Calculated properties

4H-SiC (space group P63mc), C on Si's site next to F on C's site, 4H polytype, charge +2, spin 1/2, on the hexagonal site of Si and the quasi-cubic site of C, about Cs symmetry, nucleus: C with 1 C at 1.56 Å and 3 Si at 1.92 to 1.94 Å, 1.56 Å from the atom with the most spin, mean of 2 alike by HSE06 => principal ¹³C hyperfine value (smallest in size) -18.4 MHz, principal ¹³C hyperfine value (middle in size) -22.9 MHz, principal ¹³C hyperfine value (largest in size) -24.8 MHz, core-polarization part of the isotropic ¹³C hyperfine coupling 0.81 MHz
C (carbon) (space group No. 227), substitutional Co dopant, charge 0, spin 1/2, about C2v symmetry, nucleus: C with 3 C at 1.51 to 1.52 Å and 1 Co at 1.75 Å, 1.75 Å from the atom with the most spin, mean of 2 alike by HSE06 => principal ¹³C hyperfine value (smallest in size) -15.3 MHz, principal ¹³C hyperfine value (middle in size) -17.6 MHz, principal ¹³C hyperfine value (largest in size) -22.4 MHz, core-polarization part of the isotropic ¹³C hyperfine coupling 4.16 MHz